Computed values

compound & case & method & remark & length of the shortest Si–N bond at the defect center [Å] \\
\hline
α-GaN & Si–vacancy defect pair (SiGa–VGa), C1-symmetric defect with net charge -2 & HSE06 at r2SCAN's lattice & the defect has a further local mode, which wasn't calculated & 1.688 \\